At the LAK level, a neutral xenon interstitial defect (Xe$_\text{i}$) in rhombohedral SnIn$_2$MgO$_6$ (R3) (relative to the pure elements, supercell of 40 atoms) (remark: doubtful: it includes the strain energy of another functional's geometry) shows an E$_{form}$ of 11.43 eV.
At the mBEEF level, a neutral aluminum-site vacancy (VAl) (next to 1 Cu and 3 Pt) in monoclinic Al$_4$CuPt (C2/m) (relative to the pure elements, supercell of 36 atoms) (remark: doubtful: it includes the strain energy of another functional's geometry) shows an E$_{form}$ of 2.57 eV.